Simulation summary

r²SCAN+rVV10 predicts that a surface Ru atom (bonded to H and 9 Ru; level with the adsorbate-free surface's top heavy atom; one of 3 alike) beside reacted HI (split into I (on Ru) and H (on Ru)) on clean Ru(0001) (coverage 0.99 per nm²) (remark: other products may be lower) has a Ru-H bond distance of 1.91 Å, a shortest Ru–Ru bond length of 2.59 Å and a largest bond length d(Ru–Ru) of 2.73 Å. r²SCAN+rVV10 gives a surface Ru atom (bonded to H, 6 Al and 4 Ru; level with the adsorbate-free surface's top heavy atom; one of 2 alike) beside reacted SiH2Cl2 (split into ClSi (on Ru), 2 × H (on Ru) and Cl (on Al and Ru)) on clean RuAl(110) (coverage 1.00 per nm²) (remark: other products may be lower) a Ru-H bond distance of 1.86 Å, a shortest Ru-Al bond distance of 2.54 Å, a longest Ru–Al bond length of 2.60 Å, a shortest Ru–Ru bond length of 2.96 Å and a largest bond length d(Ru–Ru) of 3.02 Å.